When the cleavage of the Si–O bond by HF in water for the Si(OH)F$_{2}$-OSiH$_{3}$ cluster model of SiO$_{2}$ (4 additional explicit H₂O, etchant at 1 mol L⁻¹, associative reaction path) is calculated with DLPNO-CCSD(T)/CBS//B3LYP-D4 plus ωB97M-V/SMD solvation (remark: this method missed its lab check), the activation free energy at 25 °C (largest rise from the reactants or any earlier minimum) is 49.1 kJ mol⁻¹ and the log10 k (Eyring, per bond, k in s⁻¹, 25 °C, 1 M etchant) is 4.2.
When an O atom (bonded to 1 In, 1 Ga and 1 Zn; 2.93 Å from the defect) at interstitial H (charge -1; as a hydroxyl; nearest metals Zn at 2.5 Å, Zn at 2.6 Å, In at 2.8 Å, Ga at 3.0 Å and In at 3.2 Å) in In-Ga-Zn oxide (amorphous, 2:1:3 metal atomic ratio) is calculated with HSE06 on r2SCAN geometries (remark: such values missed their lab check; a learned potential made the glass; it may ionize in a larger cell; metals trap two of the electrons, and in HSE06 such forms are almost never as stable as charge +1; includes a lasting rearrangement of the glass), the ¹⁷O QCC (C_Q) is 4.97 MHz.
We ran r²SCAN on Ti diffusion along the Σ13 (431)[$\bar{1}$11] symmetric tilt grain boundary in bcc Mo (remark: this method missed its lab check) and found that its ΔE$_{seg}$ (reference: most stable solute site in bulk Mo, negative = segregation favored) is -0.04 eV.
We ran harmonic transition-state theory on RPBE//rev-vdW-DF2 on the reaction Al(CH3)2Cl* → Al(CH3)2* + Cl* on Al/Cu-terminated η2-CuAl(001) (axes b < c < a) and found that its log10 k$_{fwd}$ (s⁻¹) at 200 °C is 8.3, its log10 k$_{fwd}$ (s⁻¹) at 300 °C is 9.2, its log10 k$_{fwd}$ (s⁻¹) at 400 °C is 9.8, its log₁₀(k_−1/s⁻¹), reverse step, per site with θ = 1 for each reacting adsorbate, T = 300 °C is 10.2 and its base-10 logarithm of the reactive sticking coefficient at 300 °C is -2.6.